Computed values

crystal, space group, system, functional, remark, result
the gas-phase dissociative ionization e⁻ + RuOF → RuF⁺ + O + 2 e⁻, -, -, PBE0-D3(BJ)//ωB97X-D3(BJ), not checked against measurements; a ground state's spin is unsure, thermodynamic energy threshold E_thr at 0 K 13.10 eV
CH2 adsorbed on bare Mo(110), -, "coverage 0.89 per nm², intact", RPBE, -, shortest C-Mo bond length between adsorbate and surface 2.21 Å
OH-terminated amorphous SiO2 (4.1 OH nm⁻²), -, "reaction O-H* + Hf(NMe2)4 → O-Hf(NMe2)3* + HNMe2 (Hf(NMe2)4 = tetrakis(dimethylamido)hafnium) at a full inhibitor layer of bis(dimethylamino)dimethylsilane (bound by SiMe2(NMe2)2 + H* → SiC4H12N* + C2H7N; 2.1 per nm²), A = 1.45 nm² per cell", HSE06-D3(BJ)//r2SCAN+rVV10, not checked against measurements; one patch of a glass that a learned potential made; the slab has a lower form, "apparent activation energy relative to the separated reactants -0.12 eV; activation barrier relative to the adsorbed state 0.64 eV; ΔE_rxn (separated reactants → adsorbed products) -1.08 eV; overall reaction energy, separated reactants to separated products -0.76 eV"
gaseous AlH(iPr), -, name: hydrido(isopropyl)aluminium, binary-encounter-Bethe (BEB) theory on Hartree-Fock orbitals with an ωB97M-V threshold, not checked against measurements, total EI cross section (50 eV) 12.0 Å²; total EI cross section (70 eV) 12.2 Å²; total EI cross section (100 eV) 11.6 Å²; total EI cross section (200 eV) 8.80 Å²; total EI cross section (500 eV) 5.00 Å²; total EI cross section (1000 eV) 2.99 Å²
monoclinic HfO2, -, "carbon-hydrogen pair (C_{O}–H_{i}), 3-fold Hf-coordinated O site, mean distance 2.08 Å, total magnetic moment 0 μB for q = +3 and 1 μB for q = +2, metastable configuration for q = +2", DD-r2SCAN, it has rearranged away from the named sites; one charge is never the lowest (negative U); such values missed their lab check, "ΔE_rel at q = +3, initial geometry q = +2 1.28 eV; Huang–Rhys factor in charge state +3, starting from the geometry of charge state +2 42; effective harmonic phonon energy of the q = +3 potential energy curve in the +3/+2 configuration coordinate diagram 25 meV; ΔE_rel at q = +2, initial geometry q = +3 1.06 eV; Huang–Rhys factor in charge state +2, starting from the geometry of charge state +3 33; effective harmonic phonon energy of the q = +2 potential energy curve in the +3/+2 configuration coordinate diagram 26 meV"
vacant Si site near the boundary between Si4O5N2 and a Si(001) substrate, -, "1.8 Å into the Si from interface 2, at a site bonded to 4 Si", HSE06, one site in one model; includes a wider rearrangement of the stack; not converged with the cell's size; this method missed its lab check, effective correlation energy U_eff at charge state +1 -0.04 eV; effective correlation energy U_eff at charge state 0 1.03 eV; effective correlation energy U_eff at charge state -1 0.39 eV
reaction Ir(MeCp)(cod)(g) + 9/2 CH3OH(g) → Ir(s) + 7 C2H4(g) + 9/2 HCHO(g), -, "cod: 1,5-cyclooctadiene", RPBE//rev-vdW-DF2, "this method missed its lab check, putting depositions too far uphill", "ZPE-uncorrected reaction energy (electronic energies only) 4.99 eV; Gibbs reaction energy at 200 °C, all gases at 1 bar each -0.75 eV; Gibbs reaction energy at 300 °C, all gases at 1 bar each -1.77 eV; Gibbs reaction energy at 400 °C, all gases at 1 bar each -2.78 eV"
heavily doped InAs (F-43m) with 3.7% substitution of In by Si ([Si] = 6.6×10²⁰ cm⁻³), -, "ordered neutral dopants, r2SCAN+rVV10 lattice parameters of the pristine host, spin-orbit coupling neglected", TASK on r2SCAN geometries, the same calculation in HSE06 missed its lab check, calculated band-gap change ΔEg for jellium electron doping of the pure host to the same carrier concentration -0.023 eV
CH2CHCCH2* dissociation to CH2CCHCH* + H* at the (111) surface of rhodium, -, -, harmonic transition-state theory on rev-vdW-DF2, this method missed its lab check on barriers, base-10 logarithm of the forward reaction rate constant in s⁻¹ at 200 °C 9.4; base-10 logarithm of the forward reaction rate constant in s⁻¹ at 300 °C 10.1; base-10 logarithm of the forward reaction rate constant in s⁻¹ at 400 °C 10.5; base-10 logarithm of the per-site reverse rate constant in s⁻¹ at 300 °C and unit coverages 8.2
atomic Br adsorbed on Si/Ti-terminated C54-TiSi2(131) (axes a < b < c), -, -, detailed balance with unit sticking on optB88-vdW//rev-vdW-DF2, the same calculation in rev-vdW-DF2 missed its lab check on binding energies, log10(k_des/s⁻¹) at 200 °C -26.3; log10(k_des/s⁻¹) at 300 °C -19.3; log10(k_des/s⁻¹) at 400 °C -14.4
Ti2AlC, P63/mmc, interstitial Mo, r²SCAN, -, local magnetic moment on Mo 0.0 μB; trace of the relaxation volume tensor 11.2 Å^3; minimum Mo-Al distance 2.43 Å; minimum Mo-Ti distance 2.61 Å
amorphous In-Ga-Zn-O (In:Ga:Zn = 1:3:2), -, "Zn atom (bonded to 4 O; 2.61 Å from the defect) at interstitial H (charge +1; as a hydroxyl; nearest metals Ga at 2.5 Å, Zn at 2.6 Å, Zn at 2.6 Å, Zn at 2.7 Å and Zn at 2.7 Å)", r²SCAN, "not checked against measurements; a learned potential made the glass; without the cell's charged background, about 0.2 eV higher per unit of positive charge; with the core hole its sign may differ", initial-state Zn 1s core-level binding energy shift relative to the Zn average in the defect-free film 0.16 eV; initial-state Zn 1s core-level binding energy shift relative to the same atom in the defect-free structure 0.07 eV